With DFT-r2SCAN, we obtain for Co3GeY2 [#194] a spin-wave stiffness of 441 meV Å² and an exchange stiffness parameter of 6.3 pJ/m.